First-principles data

## Hf3ZrN4 [Pmm2], on the lattice of Hf3TiN4
OFR2 results
computed energy band gap: 0.0 eV

## LuKO₂ [R3m]
DFT-HSE06 results
computed minimum direct band gap: 5.378 eV